{"compound": "ordered InTe0.5Se0.5", "space_group": "Fmmm", "method": "HSE", "mean atomic volume [Å³/atom]": 31.1}
{"compound": "perovskite CdTiO3", "space_group": "Pnma", "system": "+1.6% uniaxial strain along [001]", "method": "r²SCAN", "longest Ti bond length in the first coordination shell [angstrom]": 1.984, "average strain perpendicular to the loading direction [%]": -0.472}
{"compound": "As1 Au1 C2 Mn4", "space_group": "P-6m2", "method": "vdW-DF-cx", "total magnetic moment per atom [μB/atom]": 1.02}
{"compound": "Co2 Fe2 Si1", "space_group": "R-3m", "method": "DFT-LDA", "electronic density of states near the Fermi level (within about 0.2 eV) [states/eV per atom]": 0.750, "spin polarisation of the electronic states near the Fermi level [%]": -25.30, "G_Hill [GPa]": 110.6, "Young's modulus (Voigt–Reuss–Hill average) [GPa]": 288.8, "C11 [GPa]": 453.6, "C12 [GPa]": 181.6}
{"compound": "Ba2ZnUO6", "space_group": "Fm-3m", "method": "optB86b-vdW", "remark": "doubtful", "reciprocal of the direction-averaged inverse hole effective mass [mₑ]": 1.395}
{"compound": "N2 Ta1 W1", "space_group": "P-3m1", "method": "PET-MAD-S 1.6 (machine-learned potential)", "formation energy per atom [eV per atom]": -0.67}
{"compound": "Cr1 Fe3", "space_group": "Pm-3n", "method": "RPA@PBEsol", "remark": "doubtful: it includes the strain energy of another functional's geometry", "formation energy per atom [eV per atom]": 0.05}
{"compound": "Fr2AsOF5", "space_group": "I4mm", "system": "at 4.5 GPa", "method": "r²SCAN", "mean atomic volume [Å³/atom]": 18.6}
{"compound": "K2 Li2 P2 Sr1", "space_group": "R-3m", "system": "-3% biaxial strain in the (0001) plane", "method": "r²SCAN", "(0001) out-of-plane strain [%]": 9.779}
{"compound": "As5 Ga1 Sc2 Y2", "space_group": "R-3m", "method": "PET-OMAD-S (machine-learned potential)", "formation energy per atom [eV per atom]": -1.12}
{"compound": "Au2CuSn", "space_group": "P4/mmm", "method": "PET-OMat-S (machine-learned potential)", "remark": "without LO-TO splitting", "highest optical phonon frequency at Γ [cm⁻¹]": 134}
{"compound": "B1 N2 Sc1", "space_group": "R3m", "method": "QSGW", "calculated direct band gap [eV]": 4.409}
{"compound": "Te4 V2 Zr1", "space_group": "C2/m", "method": "GGA-PBEsol", "total magnetic moment per atom [μB/atom]": 0.00}
{"compound": "Al1 In3 Mn6 Sn2 Zr1", "space_group": "P-6m2", "system": "no spin", "method": "GGA-PBEsol", "unit-cell parameter a [angstrom]": 5.165, "c-axis lattice parameter [angstrom]": 8.756, "crystallographic density D_x [g/cc]": 8.452, "mean nearest-neighbour distance [angstrom]": 2.560}
{"compound": "Hf1 N2 Pb1", "space_group": "P4/nmm", "method": "MS2", "calculated direct band gap [eV]": 0.594}
{"compound": "Ba1 Gd2 Se3", "space_group": "P-3m1", "method": "DFT-LDA", "remark": "not the ground state", "electronic density of states near the Fermi level (within about 0.2 eV) [states/eV per atom]": 1.353, "spin polarisation of the electronic states near the Fermi level [%]": -73.88, "maximum spin magnetic moment on a single atom [μ_B]": 6.767}